Relaxed structures from a DFT study of interstitial C near the interface of SiO2 on 4H-SiC(11-20)

They can include metastable forms and reference structures, such as a clean host or a free molecule. Learned potentials proposed many of the starting structures, and made any amorphous part.

A periodic cell (C81H4O57Si106, charge +2), relaxed in r2SCAN:
248
Lattice="10.6618 0 0 0 10.0772 0 0.455 0.5969 26.1351" pbc="T T T"
Si 2.807 0.166 0.649
C 2.794 2.084 0.594
C 6.322 4.404 0.628
Si 4.534 5.185 0.648
Si 9.887 5.4 0.622
C 4.58 7.067 0.632
C 8.097 1.996 0.707
C 0.888 4.533 0.707
C 10.056 7.254 0.708
Si 6.337 7.687 0.696
C 6.398 9.55 0.678
Si 8.125 0.144 0.81
Si 0.983 2.622 0.776
C 1.099 9.519 0.776
Si 6.297 2.496 0.88
Si 1.191 7.673 0.884
C 9.018 4.596 2.127
Si 5.419 0.119 2.224
Si 3.657 2.662 2.204
Si 9.025 2.69 2.205
C 3.688 4.545 2.192
Si 7.261 5.16 2.23
C 7.264 7.045 2.174
Si 9.057 7.73 2.239
C 3.664 9.593 2.208
Si 0.13 0.149 2.253
C 0.112 2.035 2.277
C 5.399 1.993 2.349
Si 1.888 5.152 2.251
Si 3.72 7.691 2.254
C 9.024 9.601 2.275
C 1.983 7.015 2.355
C 2.78 2.042 3.749
C 6.345 4.544 3.735
C 6.362 9.577 3.735
Si 2.795 0.147 3.772
Si 8.129 0.163 3.796
C 8.127 2.064 3.753
Si 1.007 2.659 3.812
Si 6.345 2.656 3.826
C 1.013 4.54 3.78
Si 4.567 5.182 3.761
Si 9.908 5.192 3.754
C 4.609 7.076 3.766
C 9.917 7.081 3.767
Si 1.039 7.697 3.826
Si 6.376 7.69 3.767
C 1.027 9.585 3.775
Si 0.134 0.146 5.33
Si 5.464 0.139 5.31
C 0.126 2.038 5.332
C 5.461 2.035 5.334
Si 3.682 2.662 5.308
Si 9.017 2.669 5.319
C 3.689 4.552 5.294
C 9.019 4.556 5.282
Si 1.91 5.183 5.328
Si 7.246 5.186 5.306
C 1.922 7.077 5.34
C 7.255 7.076 5.295
Si 3.698 7.704 5.317
Si 9.027 7.707 5.32
C 3.689 9.592 5.298
C 9.017 9.597 5.314
C 2.797 2.043 6.839
C 8.128 2.046 6.848
C 6.356 4.555 6.837
Si 4.58 5.186 6.85
Si 9.913 5.19 6.847
C 4.587 7.08 6.838
C 9.916 7.084 6.845
Si 6.361 7.705 6.849
C 6.356 9.592 6.839
Si 1.02 2.666 6.876
Si 6.352 2.665 6.874
C 1.025 4.554 6.856
Si 1.031 7.707 6.876
C 1.024 9.595 6.857
Si 2.8 10.225 6.855
Si 8.131 10.228 6.862
C 5.463 2.045 8.402
C 10.793 2.047 8.411
Si 3.685 2.667 8.389
Si 9.018 2.672 8.398
C 3.695 4.556 8.383
C 9.025 4.56 8.376
Si 1.918 5.189 8.405
Si 7.25 5.191 8.39
C 1.922 7.084 8.398
C 7.253 7.084 8.377
Si 3.698 7.706 8.386
Si 9.028 7.71 8.394
C 3.689 9.595 8.384
C 9.019 9.598 8.389
Si 5.464 10.227 8.394
Si 10.795 10.231 8.407
C 2.793 2.042 9.913
C 8.125 2.049 9.93
C 1.034 4.561 9.942
C 6.365 4.56 9.928
Si 4.589 5.188 9.932
Si 9.921 5.194 9.922
C 4.594 7.081 9.905
C 9.925 7.088 9.921
Si 1.036 7.714 9.941
Si 6.369 7.711 9.924
C 1.018 9.605 9.94
C 6.351 9.601 9.927
Si 2.796 10.227 9.933
Si 8.128 10.231 9.932
Si 1.02 2.674 9.963
Si 6.35 2.671 9.951
Si 3.674 2.666 11.45
C 7.283 7.091 11.45
Si 3.708 7.699 11.442
C 5.45 2.053 11.492
C 10.78 2.067 11.521
Si 9.009 2.678 11.47
C 3.702 4.548 11.468
C 9.04 4.566 11.455
Si 1.936 5.197 11.486
Si 7.262 5.194 11.469
C 1.933 7.09 11.467
Si 9.054 7.722 11.468
C 3.683 9.589 11.467
C 9.012 9.608 11.463
Si 5.447 10.238 11.472
Si 10.788 10.244 11.489
C 2.744 2.024 12.931
C 4.653 7.024 12.914
C 8.088 2.035 12.997
C 6.384 4.56 13.026
Si 4.603 5.148 13.018
Si 9.958 5.22 12.975
C 9.958 7.102 13.011
Si 1.077 7.732 13.023
Si 6.387 7.728 12.966
C 1.005 9.608 13.024
C 6.31 9.619 13.004
Si 2.772 10.221 13.007
Si 8.088 10.216 12.998
Si 1.026 2.714 13.076
Si 6.336 2.677 13.053
C 1.089 4.611 13.059
Si 8.976 2.722 14.439
Si 3.863 7.668 14.417
Si 3.572 2.583 14.46
C 9.045 4.602 14.483
Si 7.296 5.29 14.503
C 2.078 7.196 14.548
C 7.268 7.151 14.517
Si 9.027 7.695 14.537
C 3.729 9.51 14.501
C 8.992 9.549 14.479
Si 10.7 10.21 14.524
C 5.362 2.031 14.588
C 10.72 2.027 14.597
C 3.731 4.489 14.612
Si 1.996 5.315 14.615
Si 5.456 10.213 14.601
H 8.499 9.927 15.382
H 2.868 2.069 15.651
O 0.965 5.044 15.845
O 4.766 7.248 15.758
O 3.065 9.466 15.829
O 5.473 2.686 15.906
O 6.454 4.998 15.875
Si 10.019 5.306 15.923
O 9.704 6.917 15.868
O 0.562 9.464 15.882
O 6.207 9.455 15.861
O 8.432 2.335 15.957
O 0.326 2.419 16.012
Si 5.005 4.281 16.005
Si 6.3 7.809 15.984
Si 1.782 8.403 15.966
Si 9.66 2.803 16.932
O 9.592 4.418 17.23
O 1.642 7.617 17.37
O 4.42 4.639 17.464
O 6.935 7.501 17.473
O 9.611 2.055 18.339
Si 1.725 7.875 18.948
Si 7.185 8.225 18.899
O 8.611 9.011 18.921
Si 4.576 4.379 19.03
O 3.305 8.118 19.218
O 5.864 9.115 19.179
O 0.645 9.041 19.335
O 4.109 2.893 19.384
O 6.118 4.529 19.518
O 3.695 0.448 19.637
Si 4.393 9.116 19.846
Si 9.29 2.202 19.9
O 3.687 5.4 19.887
O 1.368 6.611 19.911
Si 9.842 9.343 19.929
O 7.749 2.565 20.205
O 7.346 7.258 20.226
Si 3.312 1.841 20.274
O 1.727 2.126 20.27
O 9.674 0.759 20.51
O 10.155 3.335 20.654
Si 6.882 3.799 20.741
Si 2.44 5.8 20.818
Si 0.95 3.103 21.294
O 9.69 8.472 21.317
O 4.575 8.758 21.418
O 1.705 4.518 21.459
O 7.777 4.971 21.461
Si 7.189 6.448 21.576
O 3.704 1.867 21.845
O 5.849 3.33 21.871
O 3.052 6.674 22.051
O 5.724 6.534 22.192
Si 4.406 7.486 22.385
Si 4.99 2.262 22.707
O 0.816 2.417 22.774
Si 9.095 8.636 22.765
O 8.216 7.131 22.922
O 5.87 0.956 23.021
O 8.034 9.763 23.108
O 4.451 7.971 23.914
Si 7.138 0.746 23.985
O 10.163 8.42 23.951
O 7.928 2.167 24.085
O 4.543 2.925 24.099
Si 0.753 3.159 24.2
O 9.901 3.804 24.272
O 2.159 3.992 24.33
O 7.045 5.441 24.416
Si 8.151 6.653 24.566
Si 8.615 3.228 25.099
Si 3.569 3.664 25.129
O 9.396 5.985 25.338
O 7.546 7.855 25.402
Si 3.975 8.385 25.384
Si 10.342 9.076 25.437
O 6.469 10.428 25.421
C 7.347 4.705 25.497
O 4.234 5.114 25.493
O 1.019 10 25.526
O 3.882 10.017 25.503
O 0.716 2.427 25.649
O 9.174 10.19 25.556
O 2.491 7.76 25.692
H 6.014 2.61 25.845
H 1.925 5.499 25.996

A periodic cell (C81H4O57Si106, charge +1, net moment 1 μB), relaxed in r2SCAN:
248
Lattice="10.6618 0 0 0 10.0772 0 0.455 0.5969 26.1351" pbc="T T T"
Si 2.8 0.171 0.615
C 2.81 2.098 0.568
C 8.163 2.1 0.565
C 4.548 7.094 0.648
C 6.417 9.55 0.64
Si 4.561 5.208 0.716
C 10.047 7.228 0.745
Si 6.331 7.661 0.684
Si 8.133 0.189 0.762
Si 1.012 2.654 0.766
Si 6.402 2.792 0.756
C 0.934 4.548 0.785
Si 9.93 5.366 0.787
C 1.082 9.527 0.755
C 6.36 4.658 0.856
Si 1.174 7.683 0.895
Si 0.14 0.184 2.239
Si 5.446 0.166 2.167
C 5.463 2.062 2.165
Si 3.686 2.692 2.165
Si 9.053 2.745 2.178
C 3.684 4.572 2.23
C 7.274 7.148 2.233
C 3.674 9.638 2.191
C 0.137 2.069 2.266
C 9.033 4.641 2.268
Si 1.909 5.183 2.299
Si 7.265 5.273 2.349
Si 3.717 7.732 2.254
Si 9.058 7.785 2.253
C 9.032 9.665 2.255
C 1.983 7.051 2.376
C 2.81 2.078 3.73
C 8.137 2.105 3.721
C 6.355 9.646 3.729
Si 2.807 0.184 3.756
Si 8.132 0.21 3.778
Si 1.027 2.697 3.804
Si 6.357 2.706 3.761
C 1.024 4.578 3.824
C 6.35 4.593 3.815
Si 4.577 5.222 3.787
Si 9.92 5.231 3.82
C 4.613 7.121 3.774
C 9.921 7.129 3.793
Si 1.042 7.737 3.837
Si 6.378 7.762 3.782
C 1.035 9.626 3.772
Si 0.138 0.185 5.322
Si 5.465 0.187 5.296
C 0.134 2.076 5.326
C 5.468 2.081 5.291
Si 3.689 2.703 5.295
Si 9.021 2.712 5.306
C 3.691 4.592 5.317
C 9.02 4.598 5.334
C 7.254 7.125 5.315
Si 3.701 7.742 5.32
Si 9.027 7.751 5.332
C 3.692 9.631 5.296
C 9.016 9.642 5.31
Si 1.916 5.221 5.353
Si 7.244 5.227 5.351
C 1.925 7.116 5.356
Si 2.8 0.184 6.848
C 2.8 2.079 6.833
C 8.129 2.083 6.841
C 4.586 7.118 6.848
C 6.352 9.635 6.837
Si 8.129 0.189 6.856
Si 1.021 2.703 6.875
Si 6.352 2.705 6.855
C 1.025 4.591 6.879
C 6.354 4.593 6.871
Si 4.58 5.223 6.865
Si 9.912 5.226 6.875
C 9.915 7.123 6.862
Si 1.03 7.744 6.884
Si 6.359 7.746 6.857
C 1.022 9.632 6.858
C 5.461 2.079 8.391
C 10.79 2.081 8.413
Si 3.682 2.701 8.385
Si 9.014 2.706 8.398
C 3.69 4.59 8.397
C 9.021 4.594 8.4
Si 1.915 5.222 8.419
Si 7.246 5.224 8.41
C 1.919 7.119 8.41
C 7.249 7.12 8.389
Si 3.694 7.74 8.39
Si 9.024 7.745 8.403
C 3.685 9.629 8.385
C 9.014 9.634 8.39
Si 5.46 10.262 8.39
Si 10.791 10.265 8.406
C 2.788 2.073 9.912
C 8.12 2.08 9.932
Si 6.344 2.701 9.948
C 6.358 4.59 9.943
Si 4.583 5.218 9.941
Si 9.915 5.224 9.938
C 4.589 7.112 9.911
C 9.92 7.119 9.932
Si 1.03 7.745 9.948
Si 6.364 7.743 9.929
C 1.012 9.636 9.945
C 6.344 9.632 9.928
Si 2.79 10.257 9.932
Si 8.122 10.262 9.934
Si 1.014 2.704 9.967
C 1.028 4.591 9.955
Si 3.701 7.726 11.445
C 5.443 2.08 11.49
C 10.772 2.094 11.529
Si 3.666 2.693 11.451
Si 9.001 2.705 11.477
C 3.694 4.575 11.474
C 9.032 4.593 11.468
Si 1.927 5.223 11.496
Si 7.254 5.22 11.48
C 1.926 7.117 11.475
C 7.276 7.118 11.454
Si 9.047 7.749 11.475
C 3.675 9.616 11.469
C 9.004 9.635 11.468
Si 5.44 10.265 11.472
Si 10.78 10.272 11.494
C 2.732 2.047 12.931
C 4.645 7.048 12.915
C 8.082 2.06 13.006
C 6.375 4.582 13.033
Si 4.594 5.171 13.022
Si 9.947 5.244 12.987
C 9.949 7.127 13.018
Si 1.068 7.756 13.029
Si 6.38 7.751 12.969
C 0.994 9.633 13.03
C 6.301 9.642 13.005
Si 2.761 10.244 13.01
Si 8.08 10.24 13.005
Si 1.014 2.738 13.091
Si 6.328 2.699 13.053
C 1.078 4.634 13.067
Si 3.851 7.688 14.416
Si 3.564 2.603 14.458
Si 8.965 2.744 14.459
C 9.033 4.622 14.493
Si 7.284 5.31 14.512
C 2.068 7.215 14.548
C 7.258 7.17 14.515
Si 9.016 7.714 14.546
C 3.717 9.53 14.502
C 8.982 9.569 14.486
Si 10.69 10.23 14.537
C 5.352 2.047 14.584
C 10.708 2.047 14.623
C 3.72 4.508 14.608
Si 1.986 5.335 14.62
Si 5.446 10.228 14.603
H 8.486 9.946 15.389
H 2.858 2.09 15.649
O 0.954 5.055 15.847
O 4.751 7.264 15.752
O 3.053 9.483 15.829
O 5.462 2.701 15.899
O 6.433 5.015 15.876
Si 10.008 5.321 15.934
O 9.698 6.933 15.87
O 0.552 9.475 15.889
O 6.194 9.466 15.86
O 0.299 2.428 16.046
O 8.412 2.359 15.973
Si 4.985 4.295 16.004
Si 6.289 7.817 15.986
Si 1.774 8.414 15.974
Si 9.629 2.817 16.973
O 9.579 4.44 17.241
O 4.363 4.62 17.449
O 6.932 7.464 17.442
O 1.637 7.601 17.355
O 9.548 2.092 18.385
Si 7.16 8.087 18.928
Si 4.545 4.236 18.994
Si 1.712 7.74 18.953
O 8.597 8.849 18.992
O 3.3 7.929 19.237
O 5.845 9.011 19.171
O 3.981 2.763 19.258
O 6.11 4.243 19.393
O 0.627 8.868 19.399
O 3.624 10.352 19.448
O 1.377 6.405 19.82
Si 4.367 8.984 19.815
O 3.757 5.264 19.933
Si 9.26 2.086 19.968
Si 9.823 9.177 20.019
Si 3.259 1.651 20.139
O 1.681 1.966 20.224
O 7.216 7.035 20.16
O 7.715 2.38 20.324
O 9.689 0.633 20.483
Si 6.801 3.641 20.724
O 10.143 3.177 20.774
Si 2.459 5.676 20.791
Si 0.986 2.957 21.293
O 1.748 4.371 21.412
O 7.655 4.809 21.429
O 9.679 8.369 21.409
O 4.534 8.685 21.402
Si 7.15 6.327 21.608
O 3.732 1.537 21.683
O 5.664 3.251 21.803
O 2.992 6.611 22.013
O 5.632 6.396 22.174
Si 4.369 7.396 22.367
Si 4.878 2.111 22.622
O 1.052 2.311 22.797
O 8.105 6.93 22.783
Si 8.967 8.302 22.842
O 5.947 0.994 23.045
O 7.936 9.501 23.179
O 8.268 1.935 23.929
O 4.199 2.744 23.948
O 4.386 7.914 23.898
Si 7.237 0.65 23.95
O 10.053 3.82 24.031
O 10.12 8.264 23.985
Si 0.886 3.187 24.136
H 6.13 2.981 24.261
O 2.17 4.158 24.365
O 7.555 4.416 24.574
Si 8.83 3.145 24.838
C 6.499 3.543 25.073
Si 3.573 3.68 25.099
Si 3.952 8.366 25.371
Si 10.305 8.977 25.414
O 6.502 10.605 25.43
O 4.348 5.074 25.506
O 7.473 7.463 25.482
O 0.955 9.974 25.53
O 3.882 10.005 25.48
O 0.75 2.492 25.608
Si 7.797 5.869 25.597
O 9.133 10.093 25.559
O 9.384 5.64 25.654
O 2.468 7.756 25.707
H 1.913 5.55 26.054

A periodic cell (C81H4O57Si106), relaxed in r2SCAN:
248
Lattice="10.6618 0 0 0 10.0772 0 0.455 0.5969 26.1351" pbc="T T T"
C 8.017 2.108 0.463
Si 6.176 2.732 0.548
C 6.413 9.496 0.616
Si 2.755 0.162 0.681
Si 8.095 0.207 0.697
C 6.284 4.598 0.749
C 4.54 7.119 0.694
C 10.035 7.223 0.746
Si 6.336 7.617 0.665
C 2.72 2.074 0.752
Si 0.958 2.632 0.833
C 0.901 4.525 0.788
Si 4.53 5.251 0.759
Si 9.903 5.358 0.798
C 1.046 9.516 0.774
Si 1.155 7.675 0.898
Si 5.416 0.152 2.138
Si 8.938 2.726 2.124
Si 0.083 0.17 2.236
C 5.417 2.045 2.155
C 7.247 7.089 2.216
Si 9.019 7.766 2.23
C 3.645 9.617 2.224
C 8.978 9.655 2.223
C 10.695 2.052 2.288
Si 3.654 2.675 2.252
C 3.663 4.563 2.277
C 8.985 4.613 2.259
Si 1.888 5.165 2.297
Si 7.205 5.204 2.275
Si 3.696 7.724 2.276
C 1.961 7.034 2.378
C 8.083 2.083 3.712
Si 6.309 2.678 3.726
C 6.324 9.615 3.709
Si 2.77 0.169 3.769
Si 8.092 0.192 3.751
C 2.752 2.06 3.784
Si 0.963 2.679 3.806
C 0.982 4.56 3.819
C 6.316 4.566 3.791
Si 4.55 5.202 3.802
Si 9.873 5.207 3.801
C 4.588 7.099 3.79
C 9.888 7.11 3.78
Si 1.009 7.717 3.827
Si 6.354 7.727 3.757
C 0.997 9.608 3.769
Si 0.103 0.164 5.312
Si 5.436 0.163 5.275
C 5.431 2.057 5.282
C 10.752 2.054 5.333
Si 3.652 2.681 5.312
Si 8.979 2.688 5.286
C 3.66 4.571 5.331
C 8.989 4.574 5.326
Si 1.885 5.199 5.341
Si 7.215 5.201 5.32
C 1.897 7.095 5.349
C 7.228 7.099 5.302
Si 3.675 7.721 5.318
Si 8.998 7.729 5.313
C 3.662 9.608 5.302
C 8.984 9.621 5.294
Si 2.775 0.162 6.844
Si 8.103 0.166 6.837
C 2.769 2.056 6.847
C 8.098 2.06 6.834
Si 6.323 2.68 6.835
C 4.564 7.095 6.846
C 9.891 7.1 6.85
Si 6.338 7.722 6.839
C 6.328 9.611 6.824
Si 0.99 2.68 6.864
C 0.998 4.569 6.871
C 6.33 4.57 6.855
Si 4.556 5.201 6.859
Si 9.885 5.203 6.858
Si 1.006 7.721 6.87
C 0.997 9.61 6.85
C 5.44 2.056 8.383
C 10.766 2.057 8.402
Si 3.662 2.678 8.38
Si 8.992 2.682 8.383
C 3.671 4.567 8.393
C 9.001 4.57 8.391
Si 1.896 5.2 8.403
Si 7.227 5.2 8.389
C 1.901 7.095 8.398
C 7.232 7.096 8.374
Si 3.677 7.717 8.379
Si 9.006 7.722 8.386
C 3.667 9.605 8.379
C 8.994 9.611 8.378
Si 5.442 10.238 8.373
Si 10.771 10.241 8.391
C 2.774 2.049 9.906
C 8.105 2.056 9.927
Si 0.998 2.68 9.941
Si 6.331 2.678 9.932
C 1.014 4.567 9.941
C 6.346 4.567 9.93
Si 4.57 5.195 9.925
Si 9.901 5.199 9.924
C 4.577 7.088 9.899
C 9.907 7.095 9.92
Si 1.017 7.72 9.933
Si 6.351 7.718 9.911
C 0.999 9.611 9.929
C 6.332 9.608 9.915
Si 2.778 10.233 9.919
Si 8.108 10.238 9.919
Si 3.664 2.67 11.433
C 7.268 7.094 11.439
Si 3.693 7.703 11.429
C 5.44 2.056 11.479
C 10.762 2.068 11.492
Si 8.992 2.68 11.468
C 3.687 4.552 11.458
C 9.023 4.568 11.46
Si 1.919 5.201 11.476
Si 7.246 5.196 11.462
C 1.918 7.093 11.461
Si 9.039 7.724 11.463
C 3.669 9.592 11.454
C 8.996 9.612 11.456
Si 5.434 10.241 11.457
Si 10.772 10.246 11.471
C 2.735 2.022 12.908
C 4.64 7.026 12.898
C 8.081 2.035 13.015
Si 1.018 2.711 13.023
Si 6.327 2.676 13.042
C 1.074 4.61 13.048
C 6.373 4.559 13.019
Si 4.591 5.148 12.999
Si 9.941 5.215 12.979
C 9.944 7.099 13.01
Si 1.065 7.732 13.017
Si 6.376 7.727 12.952
C 0.994 9.604 13.003
C 6.3 9.619 12.99
Si 2.76 10.221 12.989
Si 8.078 10.215 12.994
Si 3.562 2.58 14.436
Si 3.848 7.673 14.396
C 10.745 2.025 14.524
Si 8.993 2.708 14.464
C 9.034 4.592 14.498
Si 7.284 5.285 14.498
C 7.256 7.145 14.497
C 2.069 7.205 14.542
Si 9.014 7.691 14.536
C 3.719 9.516 14.481
C 8.988 9.546 14.472
Si 10.701 10.203 14.503
C 5.353 2.029 14.571
C 3.717 4.485 14.574
Si 1.992 5.321 14.595
Si 5.448 10.207 14.589
H 8.503 9.927 15.379
H 2.883 2.062 15.635
O 4.745 7.242 15.729
O 0.971 5.086 15.834
O 6.195 9.437 15.842
O 3.068 9.478 15.811
O 0.468 2.473 15.873
O 5.466 2.695 15.882
O 6.426 4.997 15.859
Si 10.021 5.307 15.929
O 9.686 6.914 15.87
O 0.566 9.465 15.865
O 8.585 2.283 16.022
Si 4.971 4.288 15.973
Si 6.283 7.786 15.969
Si 1.794 8.409 15.984
Si 9.879 2.776 16.912
O 9.679 4.382 17.232
O 4.298 4.674 17.378
O 6.915 7.4 17.417
O 1.712 7.656 17.406
O 10.204 1.991 18.259
Si 4.524 4.429 18.947
Si 7.131 8.043 18.901
O 8.568 8.791 18.928
Si 1.705 7.964 18.996
O 5.838 8.985 19.093
O 3.944 2.993 19.314
O 6.099 4.493 19.267
O 3.192 8.479 19.314
O 0.533 9.038 19.288
O 8.097 2.856 19.426
Si 9.512 2.161 19.708
O 3.756 5.529 19.831
O 1.438 6.658 19.934
Si 4.502 9.125 19.976
Si 9.741 9.247 19.957
O 4.242 0.605 20.059
O 7.16 7.055 20.175
Si 7.079 3.734 20.296
O 9.448 0.702 20.359
O 1.9 1.888 20.416
Si 3.512 1.945 20.441
O 10.3 3.136 20.715
Si 2.489 5.78 20.812
O 6.307 2.708 21.239
Si 1.103 2.951 21.339
O 1.804 4.414 21.328
O 7.767 4.821 21.264
O 4.727 8.523 21.448
O 9.74 8.455 21.358
Si 7.201 6.29 21.601
O 3.918 2.33 21.972
O 3.068 6.574 22.104
O 5.716 6.26 22.266
Si 5.442 2.318 22.525
Si 4.479 7.297 22.459
O 8.193 6.939 22.703
O 1.073 2.275 22.813
Si 9.032 8.316 22.793
O 5.923 0.866 23.019
O 8.017 9.52 23.106
O 5.64 3.358 23.75
Si 7.258 0.606 23.915
O 8.151 1.98 23.913
O 4.451 7.897 23.957
O 10.166 8.264 23.956
O 10.156 3.76 24.077
Si 0.969 3.072 24.205
O 2.455 3.779 24.349
O 7.711 4.566 24.404
Si 8.722 3.283 24.716
H 5.264 1.843 25.14
C 5.362 2.927 25.107
Si 3.717 3.682 25.413
Si 3.96 8.377 25.409
Si 10.297 8.963 25.403
O 6.513 10.359 25.352
Si 7.779 5.802 25.478
O 7.443 7.427 25.456
O 0.948 9.957 25.541
O 3.856 10.025 25.527
O 9.132 10.089 25.518
O 4.107 5.26 25.642
O 0.768 2.431 25.679
O 9.385 5.68 25.683
O 2.466 7.773 25.713
H 1.886 5.502 26.046

A periodic cell (C81H4O57Si106, charge -2), relaxed in r2SCAN:
248
Lattice="10.6618 0 0 0 10.0772 0 0.455 0.5969 26.1351" pbc="T T T"
Si 2.794 0.185 0.617
C 2.828 2.11 0.58
C 8.128 2.112 0.554
C 6.418 9.55 0.624
Si 8.119 0.225 0.723
Si 1.039 2.647 0.747
C 0.878 4.538 0.737
Si 9.803 5.332 0.681
C 4.569 7.131 0.71
C 10.034 7.205 0.736
Si 6.359 7.645 0.664
Si 6.322 2.755 0.752
Si 4.562 5.212 0.762
C 1.075 9.512 0.756
C 6.336 4.596 0.888
Si 1.161 7.665 0.881
Si 5.433 0.179 2.147
Si 9.025 2.744 2.131
Si 0.121 0.185 2.214
Si 3.694 2.697 2.158
C 7.272 7.12 2.247
Si 3.717 7.741 2.249
Si 9.039 7.767 2.226
C 3.659 9.643 2.212
C 9.014 9.659 2.24
C 0.126 2.068 2.26
C 5.454 2.058 2.263
C 3.639 4.568 2.274
C 9.031 4.626 2.271
Si 1.875 5.172 2.258
Si 7.261 5.228 2.293
C 1.973 7.046 2.375
Si 2.794 0.191 3.744
C 2.791 2.077 3.749
C 8.129 2.098 3.73
C 6.347 9.63 3.727
Si 8.119 0.206 3.75
Si 1.011 2.694 3.782
Si 6.343 2.704 3.769
C 1.004 4.574 3.821
C 6.341 4.59 3.827
Si 4.563 5.211 3.774
Si 9.905 5.222 3.786
C 4.603 7.115 3.79
C 9.913 7.124 3.791
Si 1.03 7.73 3.814
Si 6.374 7.742 3.758
C 1.022 9.621 3.771
Si 0.127 0.18 5.299
Si 5.458 0.181 5.274
C 0.122 2.071 5.33
C 5.458 2.073 5.322
Si 3.679 2.698 5.284
Si 9.009 2.706 5.282
C 3.681 4.587 5.334
C 9.01 4.593 5.334
Si 1.908 5.213 5.325
Si 7.233 5.22 5.329
C 7.247 7.118 5.323
Si 3.695 7.736 5.304
Si 9.017 7.743 5.308
C 3.682 9.626 5.303
C 9.007 9.635 5.307
C 1.917 7.11 5.354
Si 2.793 0.179 6.832
Si 8.121 0.183 6.834
C 2.789 2.073 6.843
C 8.12 2.078 6.846
Si 6.342 2.698 6.849
Si 6.354 7.739 6.84
C 6.345 9.628 6.839
Si 1.011 2.697 6.855
C 1.016 4.585 6.876
C 6.347 4.587 6.879
Si 4.572 5.216 6.852
Si 9.903 5.219 6.852
C 4.579 7.112 6.854
C 9.908 7.116 6.861
Si 1.023 7.737 6.862
C 1.014 9.626 6.857
C 5.452 2.073 8.402
C 10.782 2.075 8.414
Si 3.673 2.695 8.374
Si 9.005 2.7 8.381
C 3.683 4.584 8.402
C 9.015 4.588 8.399
Si 1.908 5.215 8.399
Si 7.239 5.218 8.394
C 1.913 7.113 8.407
C 7.244 7.114 8.39
Si 3.69 7.734 8.375
Si 9.019 7.739 8.384
C 3.678 9.623 8.387
C 9.007 9.628 8.388
Si 5.455 10.255 8.373
Si 10.785 10.258 8.387
C 2.78 2.066 9.915
C 8.113 2.074 9.933
Si 6.336 2.695 9.938
C 6.353 4.584 9.944
Si 4.577 5.211 9.928
Si 9.909 5.217 9.921
C 4.584 7.106 9.911
C 9.916 7.113 9.929
Si 1.026 7.738 9.932
Si 6.36 7.736 9.914
C 1.006 9.63 9.941
C 6.339 9.626 9.927
Si 2.785 10.251 9.918
Si 8.117 10.255 9.918
Si 1.006 2.698 9.951
C 1.022 4.585 9.952
Si 3.659 2.687 11.441
Si 3.698 7.72 11.434
C 5.437 2.074 11.492
C 10.766 2.087 11.525
Si 8.995 2.698 11.466
C 3.689 4.569 11.473
C 9.028 4.587 11.464
Si 1.922 5.216 11.481
Si 7.25 5.214 11.467
C 1.922 7.111 11.469
C 7.273 7.112 11.451
Si 9.044 7.742 11.461
C 3.67 9.611 11.467
C 8.999 9.629 11.464
Si 5.436 10.258 11.459
Si 10.775 10.265 11.479
C 2.727 2.041 12.929
C 4.642 7.043 12.911
C 8.077 2.054 13.005
Si 6.322 2.694 13.044
C 6.371 4.577 13.028
Si 4.59 5.165 13.012
Si 9.943 5.237 12.975
C 9.947 7.12 13.011
Si 1.067 7.749 13.017
Si 6.377 7.745 12.958
C 0.99 9.626 13.021
C 6.297 9.636 12.998
Si 2.757 10.238 12.999
Si 8.077 10.233 12.994
Si 1.009 2.731 13.075
C 1.074 4.628 13.059
Si 3.851 7.685 14.409
Si 3.56 2.601 14.45
Si 8.963 2.737 14.453
C 9.029 4.616 14.486
Si 7.279 5.306 14.502
C 2.068 7.209 14.54
C 7.255 7.166 14.506
Si 9.014 7.706 14.534
C 3.71 9.525 14.494
C 8.98 9.562 14.478
Si 10.69 10.221 14.523
C 5.347 2.044 14.575
C 10.707 2.041 14.607
C 3.718 4.504 14.603
Si 1.984 5.329 14.607
Si 5.439 10.226 14.588
H 8.489 9.937 15.383
H 2.863 2.088 15.646
O 4.756 7.268 15.745
O 0.951 5.05 15.834
O 3.049 9.473 15.824
O 6.192 9.472 15.845
O 5.462 2.696 15.891
O 6.431 5.009 15.866
Si 10.005 5.313 15.925
O 9.694 6.924 15.859
O 0.552 9.467 15.875
O 8.425 2.348 15.971
O 0.31 2.424 16.025
Si 4.982 4.29 16.007
Si 6.294 7.823 15.981
Si 1.771 8.401 15.974
Si 9.648 2.803 16.97
O 9.584 4.428 17.228
O 1.62 7.577 17.341
O 4.359 4.624 17.441
O 6.962 7.486 17.419
O 9.608 2.067 18.368
Si 1.723 7.735 18.949
Si 7.189 8.094 18.927
Si 4.553 4.244 19
O 8.616 8.882 18.971
O 3.958 2.784 19.237
O 3.311 7.966 19.163
O 5.858 8.988 19.17
O 6.125 4.235 19.348
O 0.633 8.864 19.366
O 3.678 10.387 19.417
O 1.406 6.403 19.817
Si 4.369 8.999 19.809
O 3.769 5.293 19.91
Si 9.303 2.086 19.962
Si 9.839 9.169 20.028
O 7.304 7.014 20.102
Si 3.302 1.66 20.169
O 1.714 1.93 20.239
O 7.755 2.406 20.244
O 9.714 0.629 20.475
O 10.193 3.177 20.739
Si 6.831 3.65 20.696
Si 2.479 5.665 20.81
Si 1.016 2.918 21.321
O 1.786 4.336 21.383
O 7.677 4.833 21.361
O 9.724 8.341 21.394
O 4.456 8.719 21.385
Si 7.157 6.341 21.581
O 3.803 1.563 21.686
O 5.702 3.227 21.739
O 5.609 6.477 21.99
O 2.99 6.618 22.008
Si 4.361 7.429 22.381
Si 5.002 2.077 22.638
O 8.095 6.956 22.739
O 1.035 2.228 22.783
Si 9.001 8.291 22.849
O 6.049 0.906 22.917
O 8.035 9.532 23.128
Si 7.282 0.64 23.94
O 4.335 8.031 23.858
O 8.247 1.938 23.968
O 4.41 2.614 24
O 10.161 8.244 23.973
O 10.116 3.763 24.06
Si 0.911 3.085 24.168
O 2.254 3.969 24.297
O 7.618 4.374 24.422
O 5.767 5.858 24.645
Si 8.732 3.273 24.793
Si 3.756 3.698 25.025
C 4.637 5.203 25.289
Si 7.389 5.766 25.352
Si 3.979 8.336 25.402
Si 10.287 8.951 25.422
O 6.497 10.452 25.364
O 7.509 7.499 25.513
O 0.953 9.935 25.531
O 3.878 9.987 25.515
O 9.141 10.088 25.548
O 0.788 2.408 25.64
H 6.059 2.783 25.748
O 9.175 5.646 25.667
O 2.475 7.751 25.714
H 1.907 5.51 26.016
